DFT results

r2SCAN + transition-state theory with r2SCAN vibrations run on surface vacancy on fcc Al(311), ideal cut (remark: this method missed its lab check on pure metals' adatoms) finished: log10 of the defect's own diffusion coefficient in cm²/s at 300 °C (across [0-11]) = -8.0, log10 of the surface mass-transport diffusivity δD in cm³/s at 100 °C (across [0-11]) = -22.8, log10 of the surface mass-transport diffusivity δD in cm³/s at 300 °C (across [0-11]) = -17.7, log10 of the surface mass-transport diffusivity δD in cm³/s at 400 °C (across [0-11]) = -16.3
r2SCAN meta-GGA run on amorphous Ga-Zn oxide (Ga:Zn = 1:1), Ga atom (neighbours O at 1.83, 1.85, 1.85 and 1.86 Å; nearest metal Zn at 3.05 Å; 4.88 Å from the defect) at an O vacancy (charge +1; the missing O was bonded to 3 Ga; nearest metals Ga at 1.8 Å, Ga at 2.0 Å, Ga at 2.1 Å, Zn at 3.3 Å and Zn at 3.6 Å) (remark: not checked against measurements; a learned potential made the glass; this method's Ga and In couplings were 30 to 70% too small in two measured radicals; the isotropic part lacks core polarization; this form is never the stable one in HSE06) finished: isotropic ⁶⁹Ga hyperfine coupling = 53.9 MHz, principal ⁶⁹Ga hyperfine value (smallest in size) = 50.6 MHz, principal ⁶⁹Ga hyperfine value (middle in size) = 51.3 MHz, principal ⁶⁹Ga hyperfine value (largest in size) = 59.9 MHz
transition-state theory on rev-vdW-DF2//r2SCAN+rVV10 run on amorphous Al2O3 with 7.2×10¹⁴ OH/cm², reaction EtSH → SEt* + H* (by S-H scission; EtSH = ethanethiol), 1.11 nm² cell, gas at 10 Pa (remark: this method missed its lab check on sticking probabilities; one patch of a glass that a learned potential made; the product can fall back, so it assumes a further step that takes 1 s; the slab has a lower form; with estimated vibrations) finished: log10 of the net rate per site in s⁻¹, ignoring competing reactions (150 °C) = -12.2, log10 of the net rate per site in s⁻¹, ignoring competing reactions (250 °C) = -12.5, log10 of the net rate per site in s⁻¹, ignoring competing reactions (350 °C) = -12.8, log10 of the net rate per site in s⁻¹, ignoring competing reactions (450 °C) = -12.9
HSE06 hybrid DFT run on H_i near the a-Hf0.5Zr0.5O2/a-SiO2 interface, 4.5 Å into the amorphous Hf0.5Zr0.5O2 from interface 1, bonded to 1 O at charge +2, bonded to 1 Hf + 1 Zr at charge -2 (remark: one site in one model; the glass itself may hold the carrier; its depth differs with its charge; this method missed its lab check) finished: transition level above valence band of amorphous Hf0.5Zr0.5O2 (-1/-2) = 5.18 eV, transition level below conduction band of amorphous Hf0.5Zr0.5O2 (-1/-2) = 0.13 eV, transition level above valence band of amorphous SiO2 (-1/-2) = 5.88 eV, transition level below conduction band of amorphous SiO2 (-1/-2) = 1.59 eV